Computed values

In2S2Te (Cc, No. 9) by PET-OMat-S (machine-learned potential) → G_Hill 8.36 GPa, Young's modulus (Voigt–Reuss–Hill average) 20.42 GPa, highest Γ-point phonon frequency of the simulation cell 327.2 cm-1, Poisson's ratio from the Hill-averaged bulk and shear moduli 0.221, polycrystalline P-wave velocity 2.327 km/s, shear sound speed (polycrystalline) 1.393 km/s
SrRu2GeAs (I4mm, No. 107), (001) in-plane biaxial strain of +1% by DFT-r2SCAN → average volume per atom 19.4 Å³ per atom
Er3Sb2Te (P-3m1, No. 164) by PET-OMat-S (machine-learned potential) → E_form -1.17 eV/atom
ordered Mg0.5Hg0.5Se (Cm, No. 8) by r2SCANh → calculated band gap E_g 1.54 eV
RhIrCu4 (P4/mmm, No. 123) by PET-OMAD-S (machine-learned potential) → G_Hill 84.99 GPa, Young's modulus (Voigt–Reuss–Hill average) 223.5 GPa, elastic stiffness coefficient c11 305.4 GPa, elastic stiffness coefficient c12 162.4 GPa, elastic stiffness coefficient c13 161.1 GPa, elastic stiffness coefficient c33 241.5 GPa
WPtAg (P4/nmm, No. 129), (001) in-plane biaxial strain of +1.2% by r2SCAN+D3(BJ)-ATM+SOC → density of states N(E) averaged over approximately E_F ± 0.2 eV 0.393 states/eV per atom, strain energy 5.228 meV/atom, direction-averaged in-plane stress σ_ip (positive for tension) 4.309 GPa
ordered Hf0.75Ti0.25C (Cmmm, No. 65) by MACE-MPA-0 (machine-learned potential) → G_Hill 196.8 GPa, Young's modulus (Voigt–Reuss–Hill average) 473.7 GPa, Poisson's ratio from the Hill-averaged bulk and shear moduli 0.204, polycrystalline P-wave velocity 6.980 km/s, shear sound speed (polycrystalline) 4.257 km/s, Debye temperature derived from elastic moduli 610.2 K
FeNi3 (P4/mmm, No. 123), lattice fixed to that of FePt3 by rVV10 → net magnetic moment μ 0.17 Bohr magnetons per atom [expt.: unstrained Fe0.25Ni0.75 (Pm-3m): saturation moment per atom = 1.22 μB (single crystal, 300 K, atomically ordered, volume magnetization)]
indium sesquioxide (Pbcn, No. 60), under uniaxial strain of +0.75% in the [010] direction by DFT-r2SCAN → lowest ω_opt(Γ) (< 0 if imaginary) 96.44 cm-1, mean clamped-ion dielectric constant 4.694, n_avg (long-wavelength limit, mean over directions) 2.167 [expt.: unstrained In2O3 (Ia-3): electronic permittivity = 3.95, refractive index = 1.95 (at 1250 nm)]
VNb2Mo5 (I4/mmm, No. 139) by DFT-PBEsol → lowest ω_opt(Γ) (< 0 if imaginary) 162.8 cm-1, ab-plane electron-phonon resistivity at 300 K 4.760 μΩ·cm, phonon contribution to the c-axis resistivity at 300 K 4.728 μΩ·cm, electron-phonon coupling strength λ 0.263, electron mean free path λ (300 K) 16.21 nm
Ca2MoO5 (C2, No. 5) by HSEsol (remark: doubtful) → directional harmonic mean hole mass ⟨1/m_h*⟩⁻¹ 2.230 mₑ
RbTaOBr4 (C2, No. 5) by HSE06+D3(BJ) (remark: doubtful) → directional harmonic mean hole mass ⟨1/m_h*⟩⁻¹ 1.353 mₑ
Pb3SnS4 (Amm2, No. 38) by DFT (LDA) (remark: without LO-TO splitting) → top zone-centre optical mode 247 cm-1
ZrTaTi2Si4 (Pm, No. 6) by PET-OMAD-S (machine-learned potential) → G_Hill 97.37 GPa, Young's modulus (Voigt–Reuss–Hill average) 241.3 GPa, Poisson's ratio from the Hill-averaged bulk and shear moduli 0.239, polycrystalline P-wave velocity 6.611 km/s, shear sound speed (polycrystalline) 3.871 km/s, Debye temperature derived from elastic moduli 514.3 K
LaAg2Au2In (Imm2) by MACE-MPA-0 (machine-learned potential) → E_form -0.41 eV/atom
YAgSSe (Cmm2, No. 35) by DFT-r2SCAN → maximum distance from Ag to its first-shell neighbors 2.689 Å